Computed values

CaLaPd5Si2 [P4/mmm, #123] by r²SCAN => number of 3p electrons per silicon atom in filled states 3.1, normalized first moment of the occupied Si 3p projected density of states about E_F -3.57 eV
Br4IPd [P-1, #2] by r2SCAN+rVV10 => number of 4d electrons per palladium atom in filled states 8.7, normalized first moment of the occupied Pd 4d projected density of states about the VBM -3.29 eV, number of 5p electrons per iodine atom in filled states 4.8, normalized first moment of the occupied I 5p projected density of states about the VBM -2.23 eV, number of 4p electrons per bromine atom in filled states 5.2, normalized first moment of the occupied Br 4p projected density of states about the VBM -2.75 eV
RuSiON5H12F7 [Pc] by r2SCAN+rVV10 => number of 2p electrons per nitrogen atom in filled states 3.9, normalized first moment of the occupied N 2p projected density of states about the VBM -5.65 eV, number of 1s electrons per hydrogen atom in filled states 0.4, normalized first moment of the occupied H 1s projected density of states about the VBM -6.64 eV, number of 2p electrons per fluorine atom in filled states 5.7, normalized first moment of the occupied F 2p projected density of states about the VBM -3.57 eV
KSc(C2O4)2·2H2O [P6222, #180] by r2SCAN+rVV10 => number of 2p electrons per carbon atom in filled states 1.9, normalized first moment of the occupied C 2p projected density of states about the VBM -6.15 eV, number of 2p electrons per oxygen atom in filled states 4.8, normalized first moment of the occupied O 2p projected density of states about the VBM -2.93 eV
La2Ir3Sn5 [Cmc21] by r²SCAN => number of 5s electrons per tin atom in filled states 1.4, normalized first moment of the occupied Sn 5s projected density of states about E_F -7.57 eV, number of 5p electrons per tin atom in filled states 2.5, normalized first moment of the occupied Sn 5p projected density of states about E_F -3.19 eV
Sc2Te6Tl3Y [C2/m, #12] by r2SCAN+rVV10 => number of 5s electrons per tellurium atom in filled states 1.7, normalized first moment of the occupied Te 5s projected density of states about the VBM -11.56 eV, number of 5p electrons per tellurium atom in filled states 4.6, normalized first moment of the occupied Te 5p projected density of states about the VBM -3.04 eV
AgIn2Ni2 [P4/mbm, #127] by r²SCAN => number of 3d electrons per nickel atom in filled states 9.0, normalized first moment of the occupied Ni 3d projected density of states about E_F -1.57 eV, number of 4d electrons per silver atom in filled states 9.8, normalized first moment of the occupied Ag 4d projected density of states about E_F -4.95 eV, number of 5s electrons per indium atom in filled states 1.2, normalized first moment of the occupied In 5s projected density of states about E_F -6.20 eV
C12H12Cl3FN4O3S [P1, #1] by r2SCAN+rVV10 => number of 2p electrons per carbon atom in filled states 2.6, normalized first moment of the occupied C 2p projected density of states about the VBM -5.29 eV, number of 1s electrons per hydrogen atom in filled states 0.6, normalized first moment of the occupied H 1s projected density of states about the VBM -6.32 eV, number of 2p electrons per oxygen atom in filled states 4.9, normalized first moment of the occupied O 2p projected density of states about the VBM -2.84 eV